Cr2LaO6Y (R3, no. 146) (under an applied pressure of 7.5 GPa) was studied in DFT (PBE), where its highest spin moment of any atom equals 2.487 Bohr magnetons.
Within DFT (r2SCAN), Mn2O5Sc (Cmcm, no. 63) is found to have a highest spin moment of any atom of 3.440 Bohr magnetons.
Ru3Ge (Pm-3m) was studied in PW91 (remark: doubtful), where its highest spin moment of any atom equals 0.248 Bohr magnetons.
Within DFT (r2SCAN), Li3Co3TeO8 (C2/m) is found to have a highest spin moment of any atom of 2.950 Bohr magnetons.